First-principles data

activated complex of the bimolecular gas-phase abstraction in which Ga(C<sub>2</sub>H<sub>5</sub>)<sub>3</sub> and OH react to form Ga(C<sub>2</sub>H<sub>4</sub>)(C<sub>2</sub>H<sub>5</sub>)<sub>2</sub> and H<sub>2</sub>O, doublet path | ωB97X-D3(BJ) | breaking carbon–hydrogen bond distance: 1.36 Å | Mayer bond order for the C-H bond being cleaved: 0.56 | d(O–H) of the forming bond: 1.28 Å | Mayer bond order of the forming O-H bond: 0.39
the reaction AlH3Cl* → AlH3* + Cl* on Mo(110) | rev-vdW-DF2 | d(Al–Cl) at the transition state for the bond being cleaved: 2.94 Å | modulus of the imaginary harmonic frequency of the transition structure on a rigid slab: 109 1/cm | Bader charge on the adsorbate in the transition state (net): -0.66 e | zero-point vibrational energy correction to the forward reaction barrier: -0.02 eV